monoclinic K2CeGe2O6 in C2/m, no. 12 by r²SCAN+U -> field gradient Vzz (K) -1.00 ×10²¹ V/m², field gradient's asymmetry (K) 0.30, quadrupole coupling size (K) 1.46 MHz, highest NQR line (K) 0.739 MHz, field gradient Vzz (Ce) -3.81 ×10²¹ V/m², field gradient's asymmetry (Ce) 0.92
hexagonal GdH3 in P-3c1, no. 165 by r2SCAN meta-GGA -> magnetic moment 0.00 μB per atom
tetragonal Sr2Au4Ga3Al in P-4m2, no. 115 by r2SCAN meta-GGA -> nearest neighbours (Au–Ga) 2.60 Å, nearest neighbours (Au–Al) 2.62 Å, nearest neighbours (Sr–Ga) 3.42 Å
tetragonal Ca2Rh5Ga2Si in P4/mbm, no. 127 by r2SCAN meta-GGA -> resistivity times mean free path along worst axis 35.0 ×10⁻¹⁶ Ω m²
RhIr2Ga8 in C2/m by r2SCAN meta-GGA -> mean interband ε2 from 800 to 2500 nm 36
rhombohedral AgBiO3 in R-3, no. 148 by r2SCAN meta-GGA -> sunlight absorbed by an opaque piece 75 %, daylight through a 10 nm film 61 %, width of hyperbolic range 0.00 eV, mean interband ε2 from 800 to 2500 nm 5.4
monoclinic Ba2PtP3 in P2_1/c, no. 14 by r²SCAN+rVV10 -> states at Fermi level with spin-orbit coupling 0.42 per eV per atom
tetragonal LaRh2SnP in P4/nmm, no. 129 by r2SCAN meta-GGA -> field gradient Vzz (P) -2.73 ×10²¹ V/m², field gradient's asymmetry (P) 0.00
orthorhombic Y4Au3Zn in Pmm2, no. 25 by r2SCAN meta-GGA -> nearest neighbours (Au–Zn) 2.88 Å, nearest neighbours (Y–Au) 2.99 Å
Sc3Au4Si2 in C2/m by r2SCAN meta-GGA (remark: metallic, and in good metals electrons carry most of the heat) -> bulk over shear modulus 2.45, longitudinal sound speed 4.32 km/s, transverse sound speed 2.22 km/s, mean sound speed 2.49 km/s, Debye temperature 282 K, minimum lattice thermal conductivity 0.71 W/(m K)
LaCu4Ga8 in I4/mmm by r2SCAN meta-GGA -> electrons per atom (filled shells, Ga 4s) 1.1, band centre from the Fermi level (filled shells, Ga 4s) -6.63 eV, electrons per atom (filled shells, Ga 4p) 2.2, band centre from the Fermi level (filled shells, Ga 4p) -4.29 eV
SrCa3Ag8 in R3m by r2SCAN meta-GGA -> states at the Fermi level 0.52 per eV per atom
LaCuZn2 in Cmcm by r2SCAN meta-GGA -> volume 19.0 Å³ per atom
rhombohedral Cs5AgSb2 in R-3m, no. 166 by r²SCAN+rVV10 -> electron effective mass 0.55 electron masses
monoclinic Sc6Ge2SbSe3 in C2/m, no. 12 by r2SCAN meta-GGA -> interband ε2 (3 eV) 10, interband ε2 (5 eV) 8.1
triclinic Rb2NpCl8 in P-1, no. 2 by r²SCAN+rVV10 -> distance to the next valence band of its spin 0.04 eV, distance to the valence top of the other spin 0.97 eV
tetragonal RbVCl2F in P4/mmm, no. 123 by r²SCAN+U -> formation energy -2.25 eV per atom
Fr3Ca2Cl7 in I4/mmm by r²SCAN+rVV10 -> electron density of states mass 0.42 m_e, effective density of conduction states at 300 K 6.9e+18 per cm³, distance to the next conduction band 0.46 eV, hole mass 7.8 m_e, hole density of states mass 11 m_e, effective density of valence states at 300 K 9.1e+20 per cm³
rhombohedral In3Se in R-3m, no. 166 by r²SCAN+rVV10 -> volume 26.1 Å³ per atom
triclinic Ag2Zn2Ga5 in P-1, no. 2 by r2SCAN meta-GGA -> mean Bader basin volume (Ag) 19.1 Å³, mean Bader basin volume (Zn) 15.5 Å³, mean Bader basin volume (Ga) 17.3 Å³
Fe4B6O12S in Cm by r²SCAN+U -> density 3.71 g/cm³
cubic NiSn2 in Fm-3m, no. 225 by r2SCAN meta-GGA -> nearest neighbours (Ni–Sn) 2.69 Å
Rh4Cu15Au in P4/mmm by r2SCAN meta-GGA -> absorption of a small sphere in water (400 to 700 nm) 17 μm²/μm³, absorption of a small sphere in water (700 to 1350 nm) 4.4 μm²/μm³
tetragonal CeAu4Zn2 in I4/mmm, no. 139 by r2SCAN meta-GGA -> states at the Fermi level 0.50 per eV per atom